First-principles data

With r2SCAN meta-GGA, we obtain for Be on Ni's site in amorphous Ni55W45 (mean over sites) (remark: this method missed its lab check; a learned potential made the glass; only 2 sites gave a value; sites were chosen for an easy hop of the host's atom) a vacancy-assisted diffusion activation energy measured from the Ni self-diffusion value (difference of migration barriers, less the binding to the vacancy) of 0.04 eV.

Calculations on Si at an Ni site in a-Ni50Ta50 (mean across local environments, one per site) with PBEsol on r2SCAN geometries (remark: the same calculation in r2SCAN missed its lab check; a learned potential made the glass; only 2 sites gave a value; sites were chosen for an easy hop of the host's atom) yield a vacancy-assisted diffusion activation energy measured from the Ni self-diffusion value (difference of migration barriers, less the binding to the vacancy) of 0.00 eV.